First-principles data

r2SCAN gives As on Te's site next to P on Te's site in zinc-blende CdTe (F-43m) (charge +2, atom: Cd with 1 P at 2.50 Å and 2 Te at 2.78 to 2.79 Å, 2.5 Å from the defect) a Bader charge of Cd (ground state) of 0.58 e and a change in the Bader charge of Cd (from the perfect crystal) of -0.02 e.